strontium-doped ZrO2, monoclinic P21/c polymorph, 6.25% cation-site substitution, 3.12% of O sites vacant as compensation, clamped to the polar phase's (001) plane at -2% biaxial strain, in its own lowest orientation, one quasi-random Zr30Sr2O62 cell
functional: PBEsol
remark: not checked against measurements
ΔE vs. polar Pca21 film: -1.6 meV per formula unit

ScAl7N8 (Cm), Se on N's site, an ordered alloy, on the 2a site with 4 Al neighbours at a mean 1.94 Å
functional: r²SCAN with HSE06 band edges + a polaron self-interaction correction
remark: this method missed its lab check on levels
zero-phonon line (ZPL) for hole capture at q = 0: 4.90 eV
lattice relaxation energy for hole capture by the 0 charge state: 0.69 eV
⟨ħω⟩ (h⁺ capture, initial q = 0): 77 meV
lower-bound estimate of the Huang–Rhys parameter S for hole trapping in charge state 0: 8.9
classical nonradiative hole-trapping barrier (defect charge 0 before capture): 6.45 eV
luminescence band width at 300 K for capture of a hole by the defect with charge 0: 0.57 eV

α-cristobalite SiO2(101) surface with 4.9 single silanol groups per nm², band of the bend of OH bonded to Si (mixed with the Si-O stretch of OH bonded to Si; 2 modes per cell) at the reacting site before the step O-SiMe3* + ZnEt2 → O-ZnEt* + SiMe3Et (earlier: SiMe3(NMe2) binds at O-H and loses NMe2 as HNMe2), 1.6 nm² cell
functional: r²SCAN+rVV10
remark: such values missed their lab check in r2SCAN+rVV10
intensity-weighted harmonic frequency ΣI_iω_i/ΣI_i: 900 cm^-1

wurtzite OZn (P63mc, #186), Rh_Zn, in its lowest form at each charge
functional: HSE06
remark: not checked against measurements
(1+/0) defect level above the top of the valence band: 1.44 eV
pressure coefficient of ε(+1/0) − EV: -17 meV/GPa
pressure coefficient of the (+1/0) transition level relative to the conduction band, as depth below the CBM: 33 meV/GPa